DFT results

4H-SiC, point defect Cr<sub>Si</sub>, 4H polytype, hexagonal (h) Si site, neutral, 2 unpaired electrons, 1e20 defects/cm³; HSE06 (partly with r2SCAN force constants) + T-matrix and Boltzmann transport (remark: the same calculation in r2SCAN missed its lab check; leaves out scattering by the defect's spin or reorientation; from a small supercell, whose images affect the defect strongly); average phonon-defect scattering rate at 2 THz 0.13 ns⁻¹; average phonon-defect scattering rate at 3 THz 0.78 ns⁻¹; average phonon-defect scattering rate at 4 THz 3.3 ns⁻¹; average phonon-defect scattering rate at 6 THz 90 ns⁻¹; average phonon-defect scattering rate at 8 THz 120 ns⁻¹; average phonon-defect scattering rate at 12 THz 63 ns⁻¹
alpha-Ga2O3 (space group R-3c), interstitial H, charge +1, no free-carrier scattering, 1e20 defects/cm³; PBEsol (partly with r2SCAN force constants) + T-matrix and Boltzmann transport (remark: the same calculation in r2SCAN missed its lab check on dopants that give free carriers; the defect's scattering is probably a little low); average phonon-defect scattering rate at 1.5 THz 0.65 ns⁻¹; average phonon-defect scattering rate at 2 THz 2.4 ns⁻¹; average phonon-defect scattering rate at 3 THz 28 ns⁻¹; average phonon-defect scattering rate at 4 THz 44 ns⁻¹; average phonon-defect scattering rate at 6 THz 50 ns⁻¹; average phonon-defect scattering rate at 8 THz 80 ns⁻¹
wurtzite AlN (space group P6<sub>3</sub>mc, No. 186), point defect B<sub>i</sub>, charge +1, no free-carrier scattering, 1e20 defects/cm³; r2SCAN + T-matrix and Boltzmann transport (remark: this method missed its lab check on dopants that give free carriers; the defect's scattering is probably a little low); average phonon-defect scattering rate at 2 THz 0.58 ns⁻¹; average phonon-defect scattering rate at 3 THz 3.9 ns⁻¹; average phonon-defect scattering rate at 4 THz 22 ns⁻¹; average phonon-defect scattering rate at 6 THz 240 ns⁻¹; average phonon-defect scattering rate at 8 THz 130 ns⁻¹; average phonon-defect scattering rate at 12 THz 130 ns⁻¹
ZB GaAs, point defect Al<sub>i</sub>, charge +3, no free-carrier scattering, 1e20 defects/cm³; r2SCAN + T-matrix and Boltzmann transport (remark: this method missed its lab check on dopants that give free carriers; the defect's scattering is probably a little low); average phonon-defect scattering rate at 0.5 THz 0.0097 ns⁻¹; average phonon-defect scattering rate at 1 THz 0.26 ns⁻¹; average phonon-defect scattering rate at 1.5 THz 4.2 ns⁻¹; average phonon-defect scattering rate at 2 THz 65 ns⁻¹; average phonon-defect scattering rate at 3 THz 51 ns⁻¹; average phonon-defect scattering rate at 4 THz 230 ns⁻¹
wurtzite ZnO, point defect Sn<sub>Zn</sub>, charge +2, no free-carrier scattering, 1e20 defects/cm³; r2SCAN + T-matrix and Boltzmann transport (remark: this method missed its lab check on dopants that give free carriers; the defect's scattering is probably a little low; the change in the bonds probably reaches beyond the atoms calculated); average phonon-defect scattering rate at 1.5 THz 5.4 ns⁻¹; average phonon-defect scattering rate at 2 THz 35 ns⁻¹; average phonon-defect scattering rate at 3 THz 51 ns⁻¹; average phonon-defect scattering rate at 4 THz 41 ns⁻¹